| compound | space group | case | functional | result |
|---|---|---|---|---|
| Ge (germanium) | R-3, no. 148 | under 8 GPa pressure | GFN1-xTB (tight binding) | density of states within about 0.2 eV of the Fermi energy 0.079 states/eV per atom; enthalpy difference with respect to the cubic diamond structure 55.00 meV/atom |
| NbV3Si3Ge | Pm | - | PBE | density of states within about 0.2 eV of the Fermi energy 0.560 states/eV per atom |
| ZrMoCN | P3m1 | -1.5% uniaxial strain along [0001] | LDA | density of states within about 0.2 eV of the Fermi energy 0.685 states/eV per atom; Fermi velocity averaged over the Fermi surface 3.245 10⁵ m/s; total energy per atom referenced to zero strain 2.576 meV/atom; stress along the uniaxial loading direction (positive for tension) -4.813 GPa |
| TaNb$_2$Te$_6$ (tantalum niobium telluride) | - | two-dimensional crystal | PBEsol | density of states within about 0.2 eV of the Fermi energy 0.674 states/eV per atom |